We ran r²SCAN on the (100) surface of InAl3As4 (space group P-43m) and found that its surface formation energy is 1.03 J m⁻².
We ran r²SCAN on a (301)-oriented surface of SrPd₄Sb₂ (space group P4₂/mnm, tetragonal) and found that its surface formation energy is 0.94 J m⁻².